Calculated properties

DFT (r2SCAN) predicts that In2GaPAs2 (P3m1) has a directionally averaged hole effective mass (harmonic mean) of 0.094 m_e.
DFT-PBEsol predicts that chalcopyrite magnesium silicon nitride (I-42d) (under uniaxial strain of -0.5% in the [001] direction) has a directionally averaged hole effective mass (harmonic mean) of 1.413 m_e, a strain energy of 0.064 meV/atom and a tension-positive uniaxial stress of -0.378 GPa.
GLLB-SC predicts that SiMoN2Cl4 (Amm2) has a directionally averaged hole effective mass (harmonic mean) of 1.672 m_e.
GLLB-SC predicts that vacancy-ordered double perovskite rubidium hexabromostannate(IV) (Fm-3m) (biaxially strained by +1% in the (110) plane, cell otherwise fixed) (remark: doubtful) has a directionally averaged hole effective mass (harmonic mean) of 1.588 m_e.
DFT (LDA) gives BaAlSiH (P3m1) (biaxially strained by +1% in the (0001) plane, cell otherwise fixed) a directionally averaged hole effective mass (harmonic mean) of 0.546 m_e, a strain energy of 2.177 meV/atom and an avg. in-plane stress (+ = tension) of 1.693 GPa.
AM05 predicts that CsRbPtI6 (F-43m) (remark: doubtful) has a directionally averaged hole effective mass (harmonic mean) of 0.871 m_e.
As measured, unstrained TiO2 (anatase, I41/amd) has a hole mass of 0.8 m_e. DFT-PBEsol gives anatase titanium(IV) oxide (+0.5% isotropic strain within the (110) plane) (remark: doubtful) a directionally averaged hole effective mass (harmonic mean) of 1.415 m_e.
Experimentally, unstrained B (β-rhombohedral, R-3m) has a hole mass of 1.8 m_e. DFT-PBEsol predicts that alpha-elemental boron (R-3m) (shear strain of +1.2% between the [1-100] and [0001] directions) has a directionally averaged hole effective mass (harmonic mean) of 0.279 m_e, a strain energy of 0.664 meV/atom and a shear stress component of 2.477 GPa.
mBJ gives cubic barium zirconium oxide (remark: doubtful) a directionally averaged hole effective mass (harmonic mean) of 1.517 m_e.
DFT-PBE gives GeSi2N4 (Pm) (+2.4% isotropic strain within the (100) plane) a directionally averaged hole effective mass (harmonic mean) of 1.162 m_e and an avg. in-plane stress (+ = tension) of 9.317 GPa.
DFT-PBE predicts that Ag6STeI2 (C2) (-2.25% uniaxial strain along [001]) has a directionally averaged hole effective mass (harmonic mean) of 0.822 m_e, a strain energy of 0.726 meV/atom and a tension-positive uniaxial stress of -0.400 GPa.
DFT-PBE gives Al7P3As4 (C2) (+1% isotropic strain within the (001) plane) a directionally averaged hole effective mass (harmonic mean) of 0.279 m_e, a strain energy of 1.831 meV/atom and an avg. in-plane stress (+ = tension) of 1.337 GPa.
DFT (r2SCAN) predicts that KBaHfNbO6 (F-43m) (remark: doubtful) has a directionally averaged hole effective mass (harmonic mean) of 1.411 m_e.
DFT (LDA) gives GaAl2N3 (C222) (under 7.5 GPa) a directionally averaged hole effective mass (harmonic mean) of 0.631 m_e.
TPSS gives La2O2Se (P-3m1) (+2% uniaxial strain along [0001]) a directionally averaged hole effective mass (harmonic mean) of 0.896 m_e.
DFT-PBE predicts that AgCuHgI4 (P222) has a directionally averaged hole effective mass (harmonic mean) of 0.584 m_e.